| formula | case | functional | remark | log10 of the net rate per site in s⁻¹ at 150 °C, ignoring competing reactions | log10 of the net rate per site in s⁻¹ at 250 °C, ignoring competing reactions | log10 of the net rate per site in s⁻¹ at 350 °C, ignoring competing reactions |
|---|---|---|---|---|---|---|
| methylated a-SiO₂ representing SiOCH, with surface densities of 2.8 nm⁻² for Si-CH₃ and 1.4 nm⁻² for OH | reaction [C4H6O2]H* + RuO4 → [C4H6O2]ORuO2(OH)* at a full inhibitor layer of butanoic acid (bound by nPrCOOH + OH* → C4H7O2* + H2O; 0.7 per nm²), 1.45 nm² supercell, gas pressure 10 Pa | transition-state theory on ωB97M-V//r2SCAN+rVV10 | not checked against measurements; its electronic state is in doubt; one patch of a glass that a learned potential made; the product can fall back, so it assumes a further step that takes 1 s; the slab may have a lower form; with estimated vibrations | -6.9 | -5.4 | -4.4 |